At the rev-vdW-DF2 level, the band of the rock of CH2 bonded to C and N (mixed with the rock of CH3 bonded to C; the lower in wavenumber of 2 such; 2 modes per cell) at the reacting site before the step O-H* + (O)2Hf(NEtMe)2* → (O)3Hf(NEtMe)* + HNEtMe (earlier: Hf(NEtMe)4 binds at O-H and loses NEtMe as HNEtMe, then the grafted group loses NEtMe as HNEtMe to another O-H) on amorphous SiO2 with 4.1 OH per nm² (1.5 nm² cell) (remark: such values missed their lab check in r2SCAN+rVV10; one small patch, and a learned potential made the glass) shows an intensity-weighted mean harmonic frequency of 782 cm-1. According to rev-vdW-DF2, the band of the twist of NH2 bonded to two Hf (mixed with the wag of NH2 bonded to two Hf; one mode per cell) at the reacting site before the step N-H* + SiMe3(NMe2) → N-SiMe3* + HNMe2 on aminated monoclinic-phase HfO$_2$(001) surface with 3.8 nm⁻² bridging NH$_2$ plus 3.8 nm⁻² bridging OH (1.1 nm² cell) (remark: such values missed their lab check in r2SCAN+rVV10; less sure, as it couples to atoms that were held) has a harmonic normal-mode frequency of 668 cm-1. At the r2SCAN+rVV10 level, the band of the O-C stretch of CH3 bonded to O (2 modes per cell) at the reacting site after the step N-H* + Si(nPr)(OMe)3 → N-Si(nPr)(OMe)2* + MeOH on (0001) face of beta-Si$_3$N$_4$ carrying 6.0 NH$_2$ sites and 6.0 NH sites per nm² (1.5 nm² cell) (remark: such values missed their lab check in r2SCAN+rVV10; the product may have lower forms) shows an intensity-weighted mean harmonic frequency of 1093 cm-1. At the PBEsol level, the band of the bend of OH bonded to Ga and In (the lower in wavenumber of 2 such; one mode per cell) at the reacting site before the step O-H* + Si(OEt)4 → O-Si(OEt)3* + EtOH on amorphous InGaZnO4 with 6.9 OH per nm² (1.2 nm² cell) (remark: such values missed their lab check in r2SCAN+rVV10; one small patch, and a learned potential made the glass; less sure, as it couples to atoms that were held) shows a harmonic normal-mode frequency of 405 cm-1.